DFT results

Within DFT-r2SCAN, AlGeBO5 [Pnnm] is found to have an average volume per atom of 9.7 A^3/atom.
BaMgWO5 [P-1] was studied in DFT-r2SCAN, where its average volume per atom equals 15.6 A^3/atom.